Crystal & Case & Theory & Remark & Result \\
\hline
reaction Mo(N(CH3)2)* → Mo(CH3NCH2)* + H* on Mo(111) & - & optB88-vdW//rev-vdW-DF2 & this method puts whole depositions too far uphill & reaction energy (each species adsorbed separately) 0.04 eV \\
a-SiO2 with an OH site density of 4.1 sites/nm² & reaction O-H* + RuCp2 → O-Ru(C5H5)* + CpH (RuCp2 = bis(cyclopentadienyl)ruthenium), 1.45 nm² of surface per supercell & rev-vdW-DF2//r²SCAN+rVV10 & not checked against measurements; includes a surface proton's move; one patch of a glass that a learned potential made; the reference surface relaxed to a lower form; the slab has a lower form & reaction energy (from the separated reactants to the adsorbed products) 0.58 eV; reaction energy (from the separated reactants to the separated products) 1.60 eV; desorption energy of the gaseous product 1.02 eV \\
elementary step CH2C(CH)CH2* + O* → CH2C(C)CH2* + OH* on Ru(0001) & - & optB88-vdW//rev-vdW-DF2 & not checked against measurements & reaction energy (each species adsorbed separately) 0.41 eV \\
Si0.5Ge0.5(100)(2×1) with two H per dimer (one on each atom) & etch step (*Ge)2(*GeH)SiH + F2(g) → (*Ge)(*GeH)SiHF + *GeF (F2 breaking the Si-Ge back bond), at the silicon atom that originally has one 1.49 Å Si-H bond and 2.38, 2.39 and 2.45 Å Si-Ge bonds, losing the 2.39 Å bond, 1.22 nm² per cell & rev-vdW-DF2//r²SCAN+rVV10 & not checked against measurements; one random arrangement of the alloy & reaction energy (from the separated reactants to the product) -6.07 eV \\
dissociation of CO2* into CO* and O* on Si-terminated hexagonal MoSi2(10-11) & - & r²SCAN+rVV10//rev-vdW-DF2 & not checked against measurements & reaction energy (each species adsorbed separately) -1.07 eV \\
CH3N* dissociation to CH3* + N* at the (110) surface of tungsten & - & r²SCAN+rVV10//rev-vdW-DF2 & not checked against measurements & reaction energy (each species adsorbed separately) -0.75 eV \\
a-Al2O3 with an OH site density of 7.2 sites/nm² & reaction [CH3S]* + MoCl5 → Cl* + [CH3S]MoCl4 at a full inhibitor layer of methanethiol (bound by MeSH + OH* → CH3S* + H2O; 4.5 per nm²), less one molecule per cell,, 1.11 nm² of surface per supercell & HSE06-D3(BJ)//r²SCAN+rVV10 & not checked against measurements; one patch of a glass that a learned potential made; the slab has a lower form & reaction energy (from the separated reactants to the adsorbed products) -1.96 eV; reaction energy (from the separated reactants to the separated products) -0.94 eV \\
TiN (100), bare & reaction [C2H2N3]* + Ru(tmm)(CO)3 → [C2H2N3]Ru(tmm)(CO)2* + CO (Ru(tmm)(CO)3 = tricarbonyl(trimethylenemethane)ruthenium) at a full inhibitor layer of 1,2,4-triazole (bound by triazole → C2H2N3* + ½ H2; 5.6 per nm²), 1.78 nm² of surface per supercell & optB88-vdW//r²SCAN+rVV10 & not checked against measurements & reaction energy (from the separated reactants to the adsorbed products) -0.08 eV; reaction energy (from the separated reactants to the separated products) 0.23 eV \\
non-crystalline RuO2 skin on Ru(0001) carrying 3.8 OH groups per nm² (native oxide of ruthenium, modelled) & reaction MoF6 → MoF5* + F*, 1.57 nm² of surface per supercell & rev-vdW-DF2//r²SCAN+rVV10 & not checked against measurements; a structure isn't fully relaxed; its electronic state is in doubt; one patch of a glass that a learned potential made & reaction energy (from the separated reactants to the adsorbed products) -0.56 eV \\
a-HfO2 with an OH site density of 6.7 sites/nm² & reaction O-[C4H12NSi]* + Hf(MeCp)2Me(OMe) → O-Hf(MeCp)2(OMe)* + [C4H12NSi]Me (Hf(MeCp)2Me(OMe) = methoxo(methyl)bis(methylcyclopentadienyl)hafnium) at a full inhibitor layer of bis(dimethylamino)dimethylsilane (bound by SiMe2(NMe2)2 + H* → SiC4H12N* + C2H7N; 1.7 per nm²), less one molecule per cell,, 1.19 nm² of surface per supercell & optB88-vdW//r²SCAN+rVV10 & not checked against measurements; one patch of a glass that a learned potential made; other bonds change too & reaction energy (from the separated reactants to the adsorbed products) -1.62 eV; reaction energy (from the separated reactants to the separated products) -0.32 eV \\
NH2/NH-terminated amorphous Si3N4 (4.3 NH2/nm², 4.3 NH/nm²) & reaction N-H* + MoCl5 → N-MoCl4* + HCl at a full inhibitor layer of benzotriazole (bound by benzotriazole + NH2* → C6H4N3* + NH3; 3.4 per nm²), less one molecule per cell,, 1.16 nm² of surface per supercell & optB88-vdW//r²SCAN+rVV10 & not checked against measurements; its edge-sharing tetrahedra may be unusually reactive; one patch of a glass that a learned potential made; the slab has a lower form & reaction energy (from the separated reactants to the separated products) -0.29 eV \\
surface reaction BN(C(CH3)(NCH3))(CH3)(ads) → Me-amd(ads) + B(ads) on Rh(111) & Me-amd: N,N'-dimethylacetamidinate & optB88-vdW//rev-vdW-DF2 & not checked against measurements & reaction energy (each species adsorbed separately) 1.01 eV \\
C2H2_ad → 2 CH_ad on Hf/N-terminated HfN(100) & - & RPBE//rev-vdW-DF2 & not checked against measurements; the program warned about an electronic state & reaction energy (each species adsorbed separately) 1.97 eV \\
CH3N(CH)CH2CH2N(CH3)CH3* → CH3N(C)CH2CH2N(CH3)CH3* + H* on Al/Ni-terminated NiAl(110) & - & r²SCAN+rVV10//rev-vdW-DF2 & not checked against measurements & reaction energy (each species adsorbed separately) -0.17 eV \\
surface reaction Ir(CH2CHCH2)(CO)2_ads → Ir(CO)2_ads + CH2CHCH2_ads over Ir(111) & - & RPBE//rev-vdW-DF2 & this method puts whole depositions too far uphill & reaction energy (each species adsorbed separately) -0.01 eV \\
CHCHC* → C2H2* + C* on Al-terminated θ-CuAl2(001) & - & optB88-vdW//rev-vdW-DF2 & not checked against measurements & reaction energy (each species adsorbed separately) 0.52 eV \\